[LDA] monoclinic Hg2InLiS2Se2 (space group C2), superlattice, 1/1 stacking: CBM effective mass = 0.08 mₑ
[WC] cubic NaCaSb (sodium calcium antimonide) (space group F-43m): CBM effective mass = 0.54 mₑ
[MVS] tetragonal Ca2MoWO8 (calcium molybdenum tungsten oxide) (space group I-4), superlattice, 1/1 stacking (remark: doubtful): CBM effective mass = 3.97 mₑ
[AM05] monoclinic ordered Ba0.5Sr0.5O2 (space group C2/m), superlattice, 1/1 stacking: CBM effective mass = 0.57 mₑ
[HISS] monoclinic MgMnW2O8 (magnesium manganese tungsten oxide) (space group P2), superlattice, 1/1 stacking (remark: not the ground state): CBM effective mass = 2.01 mₑ
[LDA] Ca2Sn4Se3S3 (space group P2/m), 1 + 1 superlattice (remark: doubtful: the gap is so narrow that the bands may be inverted): CBM effective mass = 0.14 mₑ
[LAK] SiGeO4 (space group I-4), 1 + 1 superlattice: CBM effective mass = 0.50 mₑ
[r2SCAN] tetragonal GaP (gallium phosphide) (space group P4_2/mnm): CBM effective mass = 0.27 mₑ; vs experiment: GaP (F-43m): electron mass 0.35 m_e (298 K)
[HSE06] K2BiSbS2Te2 (space group Pm), 1 + 1 superlattice: CBM effective mass = 0.20 mₑ
[PBEsol] rhombohedral InS3Sc3Se3 (space group R3), superlattice, 2/2 stacking: CBM effective mass = 1.09 mₑ
[LDA] tetragonal LaYAl2O6 (lanthanum yttrium aluminum oxide) (space group P4/mmm), superlattice, 1/1 stacking: CBM effective mass = 0.48 mₑ
[r2SCAN] MgGeSb2 (space group I-42d): CBM effective mass = 0.07 mₑ
[r2SCAN] trigonal ordered Mo0.5W0.5O3 (space group P3), superlattice, 1/1 stacking: CBM effective mass = 1.14 mₑ
[PBEsol] orthorhombic AsPSnZn (space group I2_12_12_1), superlattice, 1/1 stacking: CBM effective mass = 0.03 mₑ
[r²SCAN+D4] MgSiAsP (space group P-4), 2 + 2 superlattice: CBM effective mass = 0.36 mₑ
[MS-PBEl] tetragonal KCuC2 (potassium copper carbide) (space group P4_2/mmc): CBM effective mass = 0.44 mₑ
[HSE06] triclinic As2Mg2PSbSn2 (space group P1), superlattice, 2/2 stacking: CBM effective mass = 0.10 mₑ
[LDA] AlGaN2 (space group P3m1), 2 + 2 superlattice: CBM effective mass = 0.25 mₑ
[r2SCAN] Cs3Rb3TeSe5 (space group P31m), 1 + 1 superlattice: CBM effective mass = 0.42 mₑ
[TASK] tetragonal Bi2CaCdN2Sr4 (space group P4/mmm), superlattice, 1/1 stacking: CBM effective mass = 0.20 mₑ
[PBEsol] tetragonal Na2SrCaSb2 (sodium strontium calcium antimonide) (space group P-4m2), superlattice, 2/2 stacking (remark: doubtful): CBM effective mass = 0.60 mₑ
[SCAN+rVV10] tetragonal ordered Sn0.5Si0.5O2 (space group I-4m2): CBM effective mass = 0.32 mₑ
[MS0] monoclinic GaIn3S2Se2 (space group Pm): CBM effective mass = 0.25 mₑ
[AM05] orthorhombic CsLaCdS3 (cesium lanthanum cadmium sulfide) (space group Cmcm): CBM effective mass = 0.33 mₑ